Calculated properties

We ran r2SCAN+rVV10 on KBr2Cl (Pnma) and found that its top vibrational frequency ν_max at q = 0 (no LO–TO correction) is 238 cm⁻¹, its position of the strongest Raman peak between 150 and 450 cm⁻¹ is 218 cm⁻¹, its dS/dΩ of the strongest Raman line within 150–450 cm⁻¹ is 2100.3 10⁻⁹ per cm and steradian, its differential Raman cross-section per unit volume summed over all non-LO lines between 150 and 450 cm⁻¹ is 4616.4 10⁻⁹ per cm and steradian and its area of the most intense Raman band in the 150–450 cm⁻¹ range as a percentage of the full-spectrum area is 27 %.